Simulation summary

AsPPd6Pt2 (space group Cm, No. 8) was studied in vdW-DF (remark: doubtful: it includes the strain energy of another functional's geometry), where its mixing energy relative to PtPd3P and PtPd3As in the C2/m structure equals 5.555 meV per atom.